First-principles data

Compound	Symmetry	Functional	Result
Sc3PuS6	P21/m	DFT (r2SCAN)	abs(m_spin) on Pu (SOC) 4.54 μ_B
YGa2BO6	C2/c	DFT (r2SCAN)	energy separation between the two highest valence bands 0.05 eV
Au3PdMg6	P2_1/m	DFT (r2SCAN)	Bader partial charge averaged over Mg sites 1.55 e; Bader partial charge averaged over Pd sites -2.58 e; Bader partial charge averaged over Au sites -2.23 e
C10H18Al2N2O12	C2	r²SCAN+rVV10	⟨V_Bader⟩(N) 9.1 Å3; ⟨V_Bader⟩(H) 4.2 Å3; ⟨V_Bader⟩(Al) 3.2 Å3; ⟨V_Bader⟩(C) 6.6 Å3; ⟨V_Bader⟩(O) 16.1 Å3
ordered Ta0.25Nb0.75W	Pmmm	DFT (r2SCAN)	second-order elastic constant C44 101 GPa; second-order elastic constant C55 60.8 GPa; second-order elastic constant C66 60.5 GPa
TiNa2PoO6	R3	DFT (r2SCAN)	hull distance 25 meV per atom; cohesive energy 4.51 eV/atom; density ρ 5.06 g/cm³; formation enthalpy with spin-orbit coupling -1.838 eV/atom
ZnPd6Mo	P4/mmm	DFT (r2SCAN)	shear modulus 82.2 GPa; Young's modulus 216 GPa; Poisson coefficient 0.31; density ρ 11.3 g/cm³; bulk modulus B 192 GPa; universal anisotropic index 0.46
ordered W0.25Mo0.75Te0.5Se0.5S	P3m1	r²SCAN+rVV10	Mo–S nearest-neighbor distance 2.43 Å; W–S nearest-neighbor distance 2.43 Å; Mo–Se nearest-neighbor distance 2.52 Å; Mo–Te nearest-neighbor distance 2.68 Å
Ag2IrF7	C2/c	DFT (r2SCAN)	⟨V_Bader⟩(Ag) 20.1 Å3; ⟨V_Bader⟩(Ir) 10.7 Å3; ⟨V_Bader⟩(F) 12.5 Å3
AlTa4P	P4/mcc	DFT (r2SCAN)	magnitude of the Al quadrupole coupling constant 4.92 MHz; position of the highest-frequency peak in the aluminum NQR spectrum 1.48 MHz; electric field gradient V_zz at P 6.57 ×10²¹ V/m²; η of the EFG at P 0.00
Ir2Co	Immm	DFT (r2SCAN)	abs(m_spin) on Co (SOC) 1.77 μ_B; total spin magnetic moment with spin-orbit coupling 1.68 μB per formula unit
Bi6ZnO15P2	C2	r²SCAN shifted to the HSE06 gap with spin–orbit coupling	threshold energy for direct absorption of 1 per micrometer 3.92 eV; calculated E_onset − E_g 0.26 eV; threshold energy for direct absorption of 10 per micrometer 4.45 eV; direct optical absorption coefficient α at λ = 589 nm 0.00 per μm; photovoltaic efficiency limit of a 0.5 μm film from direct optical transitions 0.3 %
Th3N4	R-3m	r²SCAN with spin–orbit coupling	VB spin splitting 0.00 meV; k-linear spin-splitting coefficient of the valence band 0.00 eV Å; spin splitting Δ_CB 0.00 meV; conduction-band spin-splitting coefficient α 0.00 eV Å
Pt9FeHf2	P4/mmm	DFT (r2SCAN)	abs(m_spin) on Fe (SOC) 3.67 μ_B
Au5Hf	Cmmm	DFT (r2SCAN)	ratio of absorption cross-section to particle volume for a small sphere suspended in water at wavelengths of 400 to 700 nm 18 μm²/μm³; ratio of absorption cross-section to particle volume for a small sphere suspended in water at wavelengths of 700 to 1350 nm 5.5 μm²/μm³
Sn8In3Ba3	Immm	DFT (r2SCAN)	ratio of absorption cross-section to particle volume for a small sphere suspended in water at wavelengths of 400 to 700 nm 14 μm²/μm³; ratio of absorption cross-section to particle volume for a small sphere suspended in water at wavelengths of 700 to 1350 nm 3.9 μm²/μm³
ordered Pd2Sn0.5Ge0.5	Pnma	DFT (r2SCAN)	⟨V_Bader⟩(Pd) 16.9 Å3; ⟨V_Bader⟩(Sn) 16.6 Å3; ⟨V_Bader⟩(Ge) 12.6 Å3
Pa(SO4)2F	P-3m1	DFT (r2SCAN)	⟨V_Bader⟩(Pa) 15.1 Å3; ⟨V_Bader⟩(S) 3.3 Å3; ⟨V_Bader⟩(O) 13.9 Å3; ⟨V_Bader⟩(F) 12.6 Å3
Cs2TeAt6	Fm-3m	r²SCAN+rVV10	At 6p orbital occupancy per atom 5.3; VBM-referenced center of mass of the occupied At 6p partial DOS -1.35 eV
NiFeNb	Imma	DFT (r2SCAN)	second-order elastic constant C11 353 GPa; second-order elastic constant C12 92.7 GPa; second-order elastic constant C13 134 GPa; second-order elastic constant C22 313 GPa; second-order elastic constant C23 159 GPa; second-order elastic constant C33 273 GPa
PuAgF6	R-3	DFT (r2SCAN)	abs(m_spin) on Pu (SOC) 2.61 μ_B; total spin magnetic moment with spin-orbit coupling 2.84 μB per formula unit
MnN2H4F2	C2/m	r²SCAN+rVV10	F 2p orbital occupancy per atom 5.6; VBM-referenced center of mass of the occupied F 2p partial DOS -3.93 eV
Cs4As2S5	Cm	r²SCAN+rVV10	mean atomic volume 37.1 Å^3/atom
AgAu10Ga2	Fmmm	DFT (r2SCAN)	L* 87; redness (a*) 1; CIELAB b* 10; C*_ab 10